Simulation summary

| compound | space group | case | theory | result |
|---|---|---|---|---|
| K2Mg2Te3 | I-4m2 | Sb on Te's site | r2SCAN+rVV10, against HSE06's band edges | donor transition level below the conduction band minimum 2.56 eV; acceptor ionization energy of the dopant 0.93 eV; depth of the defect's deepest level from the nearer band edge 0.93 eV |
| rhombohedral molybdenum diboride(10$\bar{1}$7) surface | - | - | r2SCAN+rVV10 | surface energy σ 3.23 J m-2 |
| Nb$_{3}$Os | No. 225 | - | PET-MAD, in a cluster expansion on structures that the potential relaxed and DFT didn't | cluster-expansion ordering energy based on a machine-learned interatomic potential 83 meV/atom |
| Ba2PdAu | P21/m | - | r2SCAN meta-GGA | E$_{f}$ -0.68 eV/atom |